Simulation summary

- S10 Sn3 V2 (C2/m, monoclinic): LDA net spin moment 0.12 μB/atom
- Bi2 Pd4 Sr1 (I4/mcm, tetragonal): PET-OMat-S (machine-learned potential) formation energy from the elements -0.49 eV per atom